Simulation summary

| crystal | case | theory | remark | result |
|---|---|---|---|---|
| Tl-doped ZnO (P63mc, 2.78% of Zn sites substituted, 1.2×10²¹ cm⁻³) | non-SOC calculation, ordered array of neutral impurities, host at its undoped r2SCAN lattice constants | LAK on r2SCAN geometries | not checked against measurements; its carriers are neither clearly free nor bound | shift of the valence band maximum on doping, referenced to the host atomic cores 0.005 eV; unfolded spectral weight of the valence band maximum 96 %; VBM weight on Tl 0.2 %; spin splitting at the top of the valence band (E_minority − E_majority) 0.018 eV |
| α-Ga2O3 (R-3c) with Ta on 6.25% of the Ga sites (2.6×10²¹ cm⁻³) | periodic array of neutral dopants, at the undoped r2SCAN lattice, no spin-orbit coupling | HSE06 on r2SCAN geometries | not checked against measurements; dopant states pin the Fermi level, so the carrier count is an estimate | shift of the valence band maximum on doping, referenced to the host atomic cores -0.084 eV; unfolded spectral weight of the valence band maximum 95 %; VBM weight on Ta 0.2 %; spin splitting at the top of the valence band (E_minority − E_majority) 0.018 eV; conduction-band shift ΔEc relative to the undoped crystal, aligned at the host cores 0.152 eV; fraction of spectral weight preserved at the conduction band edge 96 % |
| 4H-SiC (P63mc) at a substitutional Pb doping level of 7.6×10²⁰/cm³ (1.56% of C lattice sites) | uncharged dopants in a regular array, each on a hexagonal site next to 4 silicon atoms, r2SCAN lattice as before doping, 3m symmetry at the dopant, SOC ignored | LAK on r2SCAN geometries | not checked against measurements; another form is close in energy, and other methods may prefer it | shift of the valence band maximum on doping, referenced to the host atomic cores -0.133 eV; unfolded spectral weight of the valence band maximum 83 %; VBM weight on Pb 1.1 %; conduction-band shift ΔEc relative to the undoped crystal, aligned at the host cores -0.047 eV; fraction of spectral weight preserved at the conduction band edge 88 %; proportion of the CBM wavefunction residing on Pb 2.2 % |
| orthorhombic MgZnO2 (Pmc2₁) doped with Sb at 3.12% of the Mg sites, i.e. 6.6×10²⁰ Sb per cm³ | long-range-ordered alloy, regularly spaced neutral dopants, constrained to the pristine r2SCAN cell, no SO coupling | TASK on r2SCAN geometries | not checked against measurements | shift of the valence band maximum on doping, referenced to the host atomic cores 0.004 eV; unfolded spectral weight of the valence band maximum 91 %; VBM weight on Sb 0.0 %; conduction-band shift ΔEc relative to the undoped crystal, aligned at the host cores 0.077 eV; fraction of spectral weight preserved at the conduction band edge 92 %; proportion of the CBM wavefunction residing on Sb 3.5 % |